PBEsol ΔSCF on r2SCAN+rVV10 geometries gives a surface Al atom (bonded to 3 O, and to C of the adsorbate; 0.4 Å above the adsorbate-free surface's top heavy atom) beside intact adsorbed ZrCp(NMe2)3 on clean α-Al2O3(0001) (areal coverage of 0.73 per square nanometer) (remark: its lab check passed, but had no case like this; partly dissociated, with a bond stretched by over 18%; its calibration, in a metal, may not carry over; at best metastable, as a reacted form is lower) an Al 2p3/2 core ionization energy (relative to the vacuum level of the surface with no adsorbate, calibrated using one experimental peak) of 78.15 eV.